First-principles data

Hf₅Ge₃–GaN (0001) interface
functional: r2SCAN
interface energy: 1.18 J/m²

Au₃In–AlGaN₂ (0001) interface
functional: r2SCAN
interface energy: 1.29 J/m²

Ru₂Si–Si (110) interface, with interfacial C
functional: r2SCAN
interface energy: -0.06 J/m²

Ni₃Si–diamond (001) interface
functional: r2SCAN
interface energy: 3.49 J/m²